Task: estimate the MACE-MPA-0 (machine-learned potential) result for AlRhTa (space group Imma).
Answer: E<sub>form</sub> -0.6 eV/atom

Task: estimate the optB86b-vdW result for Ta2WN3 (space group Amm2).
Answer: E<sub>form</sub> -1.0 eV/atom

Q: What does r2SCAN give for N<sub>2</sub>Sc<sub>3</sub> (space group R-3m)?
A: The E<sub>form</sub> is -1.7 eV/atom.

Task: estimate the AM05 result for MoAs2 (space group P63/mmc).
Answer: E<sub>form</sub> -0.2 eV/atom